Simulation summary

Within HSE06 hybrid DFT, Mg3CdO4 (space group Imm2) (on the lattice of Mg3ZnO4) is found to have a computed min. direct gap of 3.969 eV.
Within N12, VCdAg₂Te₄ (space group I4̄2m) (-0.5% uniaxial strain along [001]) is found to have an average volume per atom of 31.0 A^3/atom.
AuSr₂Si (space group Amm2) was studied in DFT (PBEsol), where its near-Fermi-level density of states (DOS, window half-width ≈ 0.2 eV) equals 0.561 states/eV per atom, its avg. Fermi velocity v_F equals 3.561 10⁵ m/s, its Voigt–Reuss–Hill shear modulus equals 20.89 GPa, its E_VRH equals 53.99 GPa, its free-carrier plasma energy averaged over all directions equals 2.849 eV and its orientationally averaged ρλ figure of merit equals 26.74 10⁻¹⁶ Ω m².
Co₂YSiAs (space group Fmm2) was studied in r2SCAN meta-GGA, where its net spin moment equals 0.29 μ_B/atom.
Within vdW-DF-C09, RhRuBa₂Ge₂ (space group P4̄m2) is found to have a near-Fermi-level density of states (DOS, window half-width ≈ 0.2 eV) of 0.567 states/eV per atom, a Voigt–Reuss–Hill shear modulus of 25.09 GPa, an E_VRH of 62.80 GPa, a single-crystal elastic constant C11 of 125.8 GPa, a single-crystal elastic constant C12 of 45.91 GPa and a single-crystal elastic constant C13 of 21.29 GPa.
Na2GeClBr3 (space group Immm) was studied in MACE-MPA-0 (machine-learned potential) (remark: without LO-TO splitting), where its highest phonon wavenumber at q = 0 (without LO–TO splitting) equals 147 1/cm.
Within optB88-vdW, In₄AsBi₃ (space group P4̄3m) (remark: without LO-TO splitting) is found to have a highest phonon wavenumber at q = 0 (without LO–TO splitting) of 168 1/cm.
Cu₄As (space group I4/m) (-2.4% uniaxial strain along [110]) was studied in r²SCAN+D3(BJ), where its average volume per atom equals 12.1 A^3/atom.